Calculated properties

TiNbO4(110) slab (I41md), 9.4 Å thick by DFT (LDA) → CBM depth below vacuum 4.9 eV
MoInO4(001) slab (P21/c), 3.6 Å thick by DFT-HSE06 (remark: doubtful: differences from other cells or methods may come from unequal k-meshes, smearings or other settings) → largest local spin magnetic moment μ_spin 0.513 μ_B
Hf4Ir3Cu (Pmm2), Cu-site Ni, sublattice concentration 1/4 by DFT-PBEsol → energy of substitution -0.6 eV
Sr4RhAg2 (C2/m) by r2SCAN+rVV10 (remark: doubtful: it includes the strain energy of another functional's geometry) → enthalpy of formation -0.2 eV/atom
Ta2Ge(100) slab (Pnma), 6.8 Å thick by DFT-HSE06 → calculated bandgap 0.0 eV; vs expt.: bulk Ta2Ge (phase not stated): band gap = 0 eV (a metal, no gap)
LaYAl2 (Fm-3m), neutral Y on the La site, 32-atom host supercell, chemical potentials taken from the elemental phases by DFT-PBEsol → defect formation energy -0.1 eV
M-gadolinium orthotantalate(010) slab, 5.5 Å thick by CHGNet 0.3.0 (machine-learned potential) → surface energy σ 0.9 J m-2
Mg2NF (I41/amd), N-site As, sublattice concentration 1/10 by r2SCANh → calculated largest energy gap near the Fermi level 3.139 eV, calculated highest occupied to lowest unoccupied eigenvalue gap 3.139 eV
MAX-phase Ti2AlN, Al-site Ag, 25% Ag-doped by r2SCAN+SOC → electronic density of states near the Fermi level (within about 0.4 eV) 0.444 states/eV per atom
Cs2NbClI5 (I4mm), Cl-site F, sublattice concentration 1/4 by DFT-HSE06 → energy of substitution -2.1 eV
Hf2CoNiSi4 (Pm) by DFT-PBEsol → electronic density of states near the Fermi level (within about 0.4 eV) 0.348 states/eV per atom
Al7InP8 (P-3m1) by DFT-PBEsol → electronic density of states near the Fermi level (within about 0.4 eV) 0.212 states/eV per atom, mixing enthalpy with respect to P63/mmc AlP and P63/mmc InP 30.27 meV per atom
Sc3InGaN5(010) slab (Imm2), 9.0 Å thick by MS0 → CBM depth below vacuum 2.6 eV
HfNb5Mn4Ru2 (I4mm), widely separated impurity pair by DFT-r2SCAN → electronic density of states near the Fermi level (within about 0.4 eV) 0.436 states/eV per atom, binding energy E_b of the defect pair (negative for attraction) -0.162 eV
CaLa5Au6(001) slab (Immm), 15.7 Å thick by DFT-r2SCAN → average nearest-neighbor distance 3.098 Å, z_max − z_min of the slab's atomic positions 13.48 Å, shortest interatomic contact 3.064 Å
Zr10Ti2PdIn3 (Pmm2), widely separated impurity pair by DFT-PBEsol → electronic density of states near the Fermi level (within about 0.4 eV) 1.081 states/eV per atom, binding energy E_b of the defect pair (negative for attraction) -0.081 eV
ScAl2(11-20) slab (P6/mmm), 6.7 Å thick by DFT-r2SCAN → surface energy σ 1.4 J m-2
Hf5CuPb3 (P63/mcm), Pb-site Sb, sublattice concentration 1/12 by optB88-vdW → electronic density of states near the Fermi level (within about 0.4 eV) 0.714 states/eV per atom
PdInPb (Ima2) by DFT-r2SCAN → mass density 10.86 g/cm3, average nearest-neighbor distance 2.860 Å, a-axis length 5.779 Å, b 6.785 Å, c-axis lattice parameter 6.685 Å, avg. distance from In to its 15 NNs 3.341 Å
Ti2Pd, (101) film, about 12 Å thick, with Hf for the outermost Ti by DFT-r2SCAN → electronic density of states near the Fermi level (within about 0.2 eV) 0.828 states/eV per atom
Hf3Rh2NiGa3 (P-62m) by PBEsol+DMFT → long-time d-shell moment in the paramagnet (maximum over sites) 0.033 μ_B, largest instantaneous d-shell moment m_inst 1.229 μ_B, mass enhancement m*/m 1.055
Ga4AlAsSb4(010) slab (Cm), 4.3 Å thick by DFT-HSE06 → calculated bandgap 1.7 eV
Fe3Pt (Pm-3n), neutral Fe on the Pt site, 32 atoms/cell by BLYP → electronic density of states near the Fermi level (within about 0.4 eV) 0.752 states/eV per atom, spin polarisation in the vicinity of the Fermi level -55.97 %, total spin moment m_s of the cell 71.44 μ_B, largest local spin magnetic moment μ_spin 2.785 μ_B
V15Al (Pm-3m), neutral missing vanadium atom (site 2 of 4), 32 atoms/cell by DFT-HSE06 → electronic density of states near the Fermi level (within about 0.4 eV) 0.920 states/eV per atom